Computed values

Y2Rh4Zn2B (space group I4/mmm) | DFT (r2SCAN) | resistivity times mean free path along worst axis 15.2 ×10⁻¹⁶ Ω m²
RuRh9Pt2 (space group P4/mmm) | DFT (r2SCAN) | resistivity times mean free path along worst axis 5.95 ×10⁻¹⁶ Ω m²